DFT-r2SCAN predicts that orthorhombic B2 Co1 Ni1 V1 W1 in No. 31 has a bulk modulus B of 317 GPa.
DFT-r2SCAN predicts that AuAl in P21/c has a bulk modulus B of 100 GPa.
DFT-r2SCAN predicts that monoclinic S8 Ta2 V3 in No. 12 has a bulk modulus B of 71 GPa.
r2SCAN+rVV10 gives monoclinic As5 Cd6 Cl5 Si2 in No. 5 a bulk modulus B of 41 GPa.
DFT-r2SCAN predicts that LiCa3CoO6 in R-3c has a bulk modulus B of 123 GPa.
r2SCAN+rVV10 gives BiGaHf2Ti4O16 in P-1 a bulk modulus B of 188 GPa.
DFT-r2SCAN predicts that hexagonal Na1 S3 Y2 in No. 194 has a bulk modulus B of 60 GPa.
r2SCAN+U predicts that trigonal Mn3 O25 P6 Si2 in No. 163 has a bulk modulus B of 73 GPa.
DFT-r2SCAN gives cubic Pd3 Rh1 Si2 in No. 224 a bulk modulus B of 192 GPa.
DFT-r2SCAN gives orthorhombic N3 Sc1 Ti5 in No. 31 a bulk modulus B of 199 GPa.
DFT-PBEsol gives cubic Al4 Br1 Cu4 P1 Se6 in No. 216 a bulk modulus B of 73 GPa.
r2SCAN+rVV10 predicts that NaLi10Ca4NbSi4S20 in I-42m has a bulk modulus B of 43 GPa.
r2SCAN+rVV10 predicts that triclinic Ag14 Cd6 Gd1 In1 Se14 Sn6 Te14 in No. 1 has a bulk modulus B of 42 GPa.
r2SCAN+rVV10 gives orthorhombic Cl4 Cs2 Ge1 in No. 62 a bulk modulus B of 15 GPa.
r2SCAN+U gives trigonal Mn1 O6 Pb1 Te1 in No. 149 a bulk modulus B of 111 GPa.
DFT-r2SCAN gives tetragonal Al2 Hf1 Ta1 in No. 139 a bulk modulus B of 142 GPa.
DFT-r2SCAN gives tetragonal Ga13 Tb4 in No. 123 a bulk modulus B of 71 GPa.
DFT-r2SCAN predicts that tetragonal Ga4 Sc1 Ti1 in No. 119 has a bulk modulus B of 97 GPa.
DFT-r2SCAN predicts that tetragonal Al2 Re1 in No. 139 has a bulk modulus B of 187 GPa.
r2SCAN+rVV10 predicts that SrCaSeS in R3m has a bulk modulus B of 54 GPa.
DFT-r2SCAN gives Pb4TiO6 in Cc a bulk modulus B of 33 GPa.
r2SCAN+rVV10 predicts that tetragonal Br2 La5 O5 P3 Zn3 in No. 129 has a bulk modulus B of 63 GPa.
DFT-r2SCAN gives cubic Si1 W1 in No. 198 a bulk modulus B of 249 GPa.
DFT-r2SCAN predicts that rhombohedral In1 N2 Sc1 in No. 166 has a bulk modulus B of 200 GPa.